First-principles data

Task: estimate the DFT-r2SCAN result for La3MnSi5 (lanthanum manganese silicide) (Imma, no. 74).
Answer: calculated density 5.14 g/cm^3, energy relative to competing phases 29 meV/atom, cohesive energy per atom 4.96 eV/atom and density of states at the Fermi energy 0.47 per eV per atom

Q: What does DFT-r2SCAN give for Nb2TiSr2TlCsO10 (Cc, no. 9)?
A: The calculated density is 5.90 g/cm^3, the energy relative to competing phases is 0 meV/atom and the cohesive energy per atom is 6.00 eV/atom.

Task: estimate the DFT-r2SCAN result for Cu2VI5 (copper vanadium iodide) (Cm, no. 8).
Answer: calculated density 5.27 g/cm^3, energy relative to competing phases 19 meV/atom, cohesive energy per atom 2.80 eV/atom and density of states at the Fermi energy 0.62 per eV per atom

Task: estimate the r²SCAN+U result for CuMg4O5 (copper magnesium oxide) (Pnnm, no. 58).
Answer: calculated density 4.27 g/cm^3 and energy relative to competing phases 27 meV/atom